First-principles data

| formula | case | theory | result |
|---|---|---|---|
| wurtzite gallium(III) nitride | Mn_Ga-Be_i pair, charge +2, Cs symmetry, local vibrational mode: the 4th highest of 7, mostly of atoms other than the defect's Be, in a phonon gap | r2SCAN | share of the mode's kinetic energy (on an N 1.68 Å from the defect's Be, the higher in share of 2 such) 0.37; share of the mode's kinetic energy (on an N 1.68 Å from the defect's Be, the lower in share of 2 such) 0.36; share of the mode's kinetic energy (on an N 1.64 Å from the defect's Be) 0.16 |
| zinc-blende indium(III) phosphide | Be_In-V_P pair, charge 0, Cs symmetry, local vibrational mode: the 6th highest of 9, mostly of atoms other than the defect's Be, in a phonon gap | r2SCAN | share of the mode's kinetic energy (on a P 2.17 Å from the defect's Be, the higher in share of 2 such) 0.19; share of the mode's kinetic energy (on a P 2.17 Å from the defect's Be, the lower in share of 2 such) 0.17; share of the mode's kinetic energy (on a nearby P) 0.13 |